amorphous oxide of In and Ga in the atomic ratio 1:1, In atom (neighbours O at 2.05, 2.14, 2.39 and 2.49 Å; nearest metal Ga at 3.24 Å; 2.65 Å from the defect) with the most spin in its sphere at an O vacancy holding one H (charge 0; as H on metal; the missing O was bonded to 2 In and 1 Ga; nearest metals Ga at 1.8 Å, In at 2.3 Å, In at 2.6 Å, In at 3.7 Å and In at 3.7 Å)
functional: HSE06 on r2SCAN geometries
remark: a learned potential made the glass; it may ionize in a larger cell; this form is never the stable one in HSE06
site-projected s spin magnetisation (PAW sphere): 0.268 electrons
l = 1 projected spin population in the atom's PAW augmentation sphere: 0.060 electrons
d-projected spin population within the atomic PAW sphere: 0.001 electrons

a-InGaZnO₄ (cooling rate 3 K/ps), O atom (neighbours Ga at 1.87 Å (which has 4 O), Zn at 1.89 Å (4 O), Zn at 1.94 Å (4 O); 2.39 Å from the defect) at interstitial H (charge 0; as H on metal; nearest metals Zn at 1.8 Å, Ga at 2.2 Å, Zn at 2.4 Å, Zn at 2.6 Å and Ga at 2.7 Å)
functional: r2SCAN meta-GGA
remark: a learned potential made the glass; this form is never the stable one in HSE06
site-projected s spin magnetisation (PAW sphere): 0.004 electrons
l = 1 projected spin population in the atom's PAW augmentation sphere: 0.124 electrons

amorphous oxide of In and Zn in the atomic ratio 1:1, O atom (neighbours Zn at 2.03 Å (which has 4 O), In at 2.17 Å (5 O), In at 2.31 Å (4 O), In at 2.49 Å (5 O); 3.02 Å from the defect) at an O vacancy (charge +1; the missing O was bonded to 2 In and 1 Zn; nearest metals In at 2.0 Å, Zn at 2.1 Å, In at 2.3 Å, In at 3.1 Å and Zn at 3.8 Å)
functional: LAK on r2SCAN geometries
remark: a learned potential made the glass; it may ionize in a larger cell; this form is never the stable one in HSE06
site-projected s spin magnetisation (PAW sphere): 0.007 electrons
l = 1 projected spin population in the atom's PAW augmentation sphere: 0.060 electrons

amorphous InGaZnO_x (In/Ga/Zn molar ratio 1/1/4), O atom (neighbours Ga at 1.94 Å (which has 3 O), Zn at 1.98 Å (4 O), Ga at 2.08 Å (5 O), In at 2.22 Å (5 O); 2.76 Å from the defect) at an O vacancy (charge +1; the missing O was bonded to 1 Ga and 3 Zn; nearest metals Ga at 1.7 Å, Zn at 1.7 Å, Zn at 2.2 Å, Zn at 2.6 Å and Zn at 2.9 Å)
functional: HSE06 on r2SCAN geometries
remark: a learned potential made the glass; this form is never the stable one in HSE06
site-projected s spin magnetisation (PAW sphere): 0.003 electrons
l = 1 projected spin population in the atom's PAW augmentation sphere: 0.048 electrons

amorphous oxide of In and Ga in the atomic ratio 1:5, Ga atom (neighbours O at 1.84, 1.86, 1.88 and 1.97 Å; nearest metal Ga at 2.74 Å; 4.12 Å from the defect) at an O vacancy (charge +1; the missing O was bonded to 1 In and 2 Ga; nearest metals Ga at 1.8 Å, In at 2.0 Å, Ga at 2.5 Å, Ga at 3.4 Å and Ga at 3.5 Å)
functional: r2SCAN meta-GGA
remark: a learned potential made the glass
site-projected s spin magnetisation (PAW sphere): 0.009 electrons
l = 1 projected spin population in the atom's PAW augmentation sphere: 0.006 electrons
d-projected spin population within the atomic PAW sphere: 0.000 electrons

Ga₂O₃ in the amorphous state, O atom (neighbours Ga at 1.86 Å (which has 3 O), Ga at 1.88 Å (4 O), Ga at 1.90 Å (5 O); 2.98 Å from the defect) at an O vacancy (charge +1; the missing O was bonded to 4 Ga; nearest metals Ga at 1.8 Å, Ga at 2.2 Å, Ga at 2.2 Å, Ga at 2.3 Å and Ga at 3.4 Å)
functional: HSE06 on r2SCAN geometries
remark: a learned potential made the glass; this form is never the stable one in HSE06
site-projected s spin magnetisation (PAW sphere): 0.005 electrons
l = 1 projected spin population in the atom's PAW augmentation sphere: 0.053 electrons

amorphous In-Ga-Zn oxide (In:Ga:Zn = 4:1:1), H atom (neighbours In at 1.80 Å (which has 4 O), In at 2.35 Å (4 O); nearest O at 2.66 and 2.70 Å) at an O vacancy holding one H (charge 0; as H on metal; the missing O was bonded to 3 In and 1 Ga; nearest metals In at 2.1 Å, In at 2.4 Å, Ga at 2.6 Å, In at 3.0 Å and In at 3.0 Å)
functional: r2SCAN meta-GGA
remark: a learned potential made the glass; this form is never the stable one in HSE06
site-projected s spin magnetisation (PAW sphere): 0.013 electrons

amorphous oxide of Ga and Zn in the atomic ratio 1:2, O atom (neighbours Ga at 1.82 Å (which has 3 O), Zn at 1.95 Å (5 O), Zn at 1.96 Å (4 O); 3.78 Å from the defect) at interstitial H (charge 0; as a hydroxyl; nearest metals Ga at 2.4 Å, Zn at 2.5 Å, Ga at 2.6 Å, Zn at 2.7 Å and Zn at 2.8 Å)
functional: HSE06 on r2SCAN geometries
remark: a learned potential made the glass; this form is never the stable one in HSE06
site-projected s spin magnetisation (PAW sphere): 0.009 electrons
l = 1 projected spin population in the atom's PAW augmentation sphere: 0.068 electrons

amorphous oxide of Ga and Zn in the atomic ratio 5:1, H atom (neighbours Ga at 1.67 Å (which has 4 O), Ga at 1.94 Å (4 O); nearest O at 2.43 and 2.52 Å) at an O vacancy holding two H (charge +1; as one H on metal and a hydroxyl; the missing O was bonded to 3 Ga; nearest metals Ga at 1.8 Å, Ga at 1.9 Å, Ga at 2.3 Å, Zn at 2.8 Å and Ga at 3.0 Å)
functional: r2SCAN meta-GGA
remark: a learned potential made the glass; this form is never the stable one in HSE06
site-projected s spin magnetisation (PAW sphere): 0.005 electrons

amorphous InGaZnO_x (In/Ga/Zn molar ratio 1/3/2), Zn atom (neighbours O at 1.89, 1.89 and 1.93 Å; H at 1.86 Å; nearest metal Zn at 2.86 Å; 1.86 Å from the defect) at interstitial H (charge 0; as H on metal; nearest metals Zn at 1.7 Å, Zn at 1.9 Å, Zn at 2.7 Å, In at 2.8 Å and Zn at 2.8 Å)
functional: HSE06 on r2SCAN geometries
remark: a learned potential made the glass; this form is never the stable one in HSE06
site-projected s spin magnetisation (PAW sphere): -0.009 electrons
l = 1 projected spin population in the atom's PAW augmentation sphere: 0.007 electrons
d-projected spin population within the atomic PAW sphere: 0.036 electrons

amorphous InGaZnO_x (In/Ga/Zn molar ratio 4/2/3), O atom (neighbours Zn at 1.99 Å (which has 4 O), In at 2.06 Å (4 O), In at 2.18 Å (6 O), In at 2.18 Å (6 O); 3.22 Å from the defect) at an O vacancy (charge +1; the missing O was bonded to 3 In and 1 Zn; nearest metals Zn at 2.0 Å, In at 2.1 Å, In at 2.6 Å, In at 3.1 Å and Zn at 3.6 Å)
functional: r2SCAN meta-GGA
remark: a learned potential made the glass; it may ionize in a larger cell; this form is never the stable one in HSE06
site-projected s spin magnetisation (PAW sphere): 0.004 electrons
l = 1 projected spin population in the atom's PAW augmentation sphere: 0.034 electrons

amorphous InGaZnO_x (In/Ga/Zn molar ratio 1/1/2), O atom (neighbours In at 2.13 Å (which has 4 O), In at 2.28 Å (6 O), In at 2.31 Å (6 O), In at 2.35 Å (5 O); 2.76 Å from the defect) at an O vacancy (charge +1; the missing O was bonded to 2 In and 2 Zn; nearest metals Zn at 2.0 Å, In at 2.1 Å, In at 2.3 Å, Zn at 2.4 Å and In at 3.2 Å)
functional: r2SCAN meta-GGA
remark: a learned potential made the glass; this form is never the stable one in HSE06
site-projected s spin magnetisation (PAW sphere): 0.006 electrons
l = 1 projected spin population in the atom's PAW augmentation sphere: 0.047 electrons

amorphous InGaZnO_x (In/Ga/Zn molar ratio 3/1/2), O atom (neighbours Zn at 2.04 Å (which has 5 O), Zn at 2.08 Å (5 O), In at 2.13 Å (4 O), In at 2.18 Å (6 O); 2.88 Å from the defect) at an O vacancy (charge +1; the missing O was bonded to 3 In; nearest metals In at 2.1 Å, In at 2.3 Å, In at 3.0 Å, Zn at 3.4 Å and Zn at 3.4 Å)
functional: r2SCAN meta-GGA
remark: a learned potential made the glass; it may ionize in a larger cell; this form is never the stable one in HSE06
site-projected s spin magnetisation (PAW sphere): 0.005 electrons
l = 1 projected spin population in the atom's PAW augmentation sphere: 0.040 electrons

amorphous InGaZnO_x (In/Ga/Zn molar ratio 1/3/6), Zn atom (neighbours O at 1.87, 1.92 and 1.95 Å; nearest metal Zn at 2.86 Å; 2.2 Å from the defect) at an O vacancy (charge +1; the missing O was bonded to 1 Ga and 3 Zn; nearest metals Zn at 1.7 Å, Zn at 1.9 Å, Zn at 2.2 Å, Zn at 2.9 Å and Ga at 2.9 Å)
functional: r2SCAN meta-GGA
remark: a learned potential made the glass; this form is never the stable one in HSE06
site-projected s spin magnetisation (PAW sphere): 0.019 electrons
l = 1 projected spin population in the atom's PAW augmentation sphere: 0.033 electrons
d-projected spin population within the atomic PAW sphere: 0.016 electrons

amorphous InGaZnO_x (In/Ga/Zn molar ratio 3/1/1), Ga atom (neighbours O at 1.87, 1.91 and 1.96 Å; nearest metal Ga at 2.89 Å; 1.64 Å from the defect) with the most spin in its sphere at an O vacancy holding one H (charge 0; as H on metal; the missing O was bonded to 3 In and 1 Ga; nearest metals Ga at 1.6 Å, In at 2.3 Å, In at 2.5 Å, In at 3.6 Å and Ga at 3.8 Å)
functional: r2SCAN meta-GGA
remark: a learned potential made the glass; it may ionize in a larger cell; this form is never the stable one in HSE06
site-projected s spin magnetisation (PAW sphere): 0.173 electrons
l = 1 projected spin population in the atom's PAW augmentation sphere: 0.089 electrons
d-projected spin population within the atomic PAW sphere: 0.006 electrons

amorphous In-Ga-Zn oxide (In:Ga:Zn = 3:2:1), O atom (neighbours In at 2.05 Å (which has 5 O), In at 2.11 Å (4 O), In at 2.16 Å (5 O), Zn at 2.42 Å (4 O); 2.49 Å from the defect) at an O vacancy holding one H (charge 0; as H on metal; the missing O was bonded to 1 In, 1 Ga and 1 Zn; nearest metals Zn at 1.9 Å, Ga at 1.9 Å, In at 2.2 Å, Ga at 3.3 Å and Ga at 3.8 Å)
functional: r2SCAN meta-GGA
remark: a learned potential made the glass; this form is never the stable one in HSE06
site-projected s spin magnetisation (PAW sphere): 0.006 electrons
l = 1 projected spin population in the atom's PAW augmentation sphere: 0.068 electrons